First-principles data

| Compound | Symmetry | Functional | Result |
|---|---|---|---|
| Ti$_{2}$VRh$_{9}$ | P4/mmm, no. 123 | r²SCAN | ε$_{2}$ at 0.5 eV excluding the intraband (Drude) term 38; ε$_{2}$ at 0.75 eV excluding the intraband (Drude) term 39; ε$_{2}$ at 1 eV excluding the intraband (Drude) term 59; ε$_{2}$ at 1.25 eV excluding the intraband (Drude) term 50; ε$_{2}$ at 1.5 eV excluding the intraband (Drude) term 64; ε$_{2}$ at 2 eV excluding the intraband (Drude) term 48 |
| C$_{7}$H$_{7}$N$_{5}$S | C2/c, no. 15 | r²SCAN+rVV10 | hole mass m$_{h}$ at 5 degrees from [10$\bar{1}$] 3.5 m₀; effective mass of holes at 20° to the bc-plane normal 11 m₀; hole effective mass along the b axis 21 m₀ |